DFT results

r²SCAN+rVV10 gives the (2-1-13) facet of Bi3B4Br5 (space group R3) (remark: perhaps lowered by a distortion) a surface energy per unit area of 0.29 J/m^2.
r2SCAN meta-GGA gives the (100) surface of PaCoSn (space group F-43m) (no spin) a surface energy per unit area of 1.38 J/m^2.
r2SCAN meta-GGA predicts that the (100) facet of NbRhO4 (space group I41md) has a surface energy per unit area of 1.06 J/m^2.
r2SCAN meta-GGA predicts that the (10-10) facet of AlWGe (space group P3212) has a surface energy per unit area of 2.03 J/m^2.
r²SCAN+rVV10 predicts that the (101) facet of SnHg2Ag2NbZr14 (space group P42/m) has a surface energy per unit area of 2.07 J/m^2.
r2SCAN meta-GGA predicts that the (100) facet of Ti6Zr2N7 (space group Fm-3m) has a surface energy per unit area of 1.57 J/m^2.
r2SCAN meta-GGA gives the (201) facet of Zn2PtTa5 (space group P-4m2) a surface energy per unit area of 2.39 J/m^2.
r2SCAN meta-GGA predicts that the (041) facet of RuCo2SmB2 (space group Cmmm) has a surface energy per unit area of 2.18 J/m^2.
r2SCAN meta-GGA predicts that the (310) surface of Sr3P2O (space group P4/mbm) has a surface energy per unit area of 0.85 J/m^2.
r2SCAN meta-GGA gives the (0001) surface of Hf5Al2C3 (space group R-3m) a surface energy per unit area of 2.07 J/m^2.
r²SCAN+rVV10 gives the (101) facet of MgSrCsF5 (space group P4/nmm) a surface energy per unit area of 0.55 J/m^2.
r²SCAN+D4 predicts that the (001) facet of TiHf4Po2 (space group I4/mmm) has a surface energy per unit area of 0.16 J/m^2.
r2SCAN meta-GGA predicts that the (130) surface of Y4TaN5 (space group I4) has a surface energy per unit area of 1.20 J/m^2.
r2SCAN meta-GGA gives the (102) facet of SnNbRu2 (space group I4/mmm) a surface energy per unit area of 1.93 J/m^2.
r2SCAN meta-GGA gives the (11-21) surface of Mg32TeSe25S6 (space group P-6m2) a surface energy per unit area of 0.60 J/m^2.
r2SCAN meta-GGA predicts that the (100) surface of LiFe3Rh4 (space group Im-3m) has a surface energy per unit area of 2.30 J/m^2.